First-principles data

compound; symmetry; system; theory; calculated band gap Eg [eV]
AlIn₆; #12; (1 0 0) face, thickness t = 11.7 Å; DFT-r2SCAN; 0.00
Al2SbP; R3m; -; DFT-PBEsol; 0.42
CaGe; #63; (0 0 1) face, thickness t = 11.8 Å; DFT-r2SCAN; 0.00
TaNb2C3; P-3m1; (10-10) surface, 8.2 Å film; r²SCAN+rVV10; 0.00